Computed values

Formula & System & Theory & Remark & ¹⁷O quadrupole coupling constant (C_Q) [MHz] & Electric field gradient asymmetry parameter \\
\hline
amorphous InGaZnO4 of low density (4.75 g/cm³) & O atom (bonded to 1 In, 1 Ga and 1 Zn at 1.84 to 2.14 Å), defect-free, quenched sample 8 & DFT-r2SCAN & such values missed their lab check; a learned potential made the glass & 5.82 & 0.34 \\